Calculated properties

DFT-HSE06 predicts that a neutral P vacancy (site 2 of 5) in In3Al3P5As (P1) (24-atom cell, from the pure elements) (remark: doubtful: it includes the strain energy of another functional's geometry) has a defect formation energy of 3.33 eV.

DFT (LDA) predicts that the (11-20) surface of Ni7Cu2 (P-31m) (4.3 Å film) (remark: doubtful: it includes the strain energy of another functional's geometry) has a surface energy of 2.71 J/m2.

HISS predicts that Mn₂Co₃Al (100) (#65) (t_film = 7.9 Å) has an average DOS within approximately ±0.2 eV of the Fermi level of 0.207 states/eV per atom, a spin polarization near the Fermi level of 24.11 % and a max. atomic spin moment ms of 4.004 Bohr magnetons.

When Cu2GeSe3 (Imm2) is measured, the transverse speed of sound is 2.41 km/s (298 K, ultrasonic). When Cu2GeSe3 (high-temperature cubic, F-43m) is measured, the longitudinal speed of sound is 4.02 km/s (polycrystal, ultrasonic). When Cu2GeSe3 (tetragonal) is measured, the Debye temperature is 168 K (300 K). DFT-PBEsol predicts that Cu₂GeSe₃ (#36) has an arithmetic mean of the Voigt and Reuss shear moduli of 27.81 GPa, a VRH-averaged elastic modulus E of 73.68 GPa, a Poisson's ratio (Hill) of 0.325, a longitudinal sound velocity vl (polycrystalline) of 4.328 km/s, a polycrystalline transverse sound velocity of 2.205 km/s and a Debye temperature from elastic wave velocities of 266.1 K.

DFT (LDA) predicts that NbMoS4 (Pmmn) has an average DOS within approximately ±0.4 eV of the Fermi level of 0.538 states/eV per atom.

N12 gives La₂Ir₃Ni (#166) an average DOS within approximately ±0.4 eV of the Fermi level of 0.714 states/eV per atom.

DFT (LDA) gives ordered PtS₀.₈Se₀.₆Te₀.₆ (#1) an average DOS within approximately ±0.4 eV of the Fermi level of 0.273 states/eV per atom.

r2SCAN-L gives a neutral Th-on-Os antisite in ThOsSi₃ (#107) (25-atom simulation cell) an average DOS within approximately ±0.4 eV of the Fermi level of 0.509 states/eV per atom.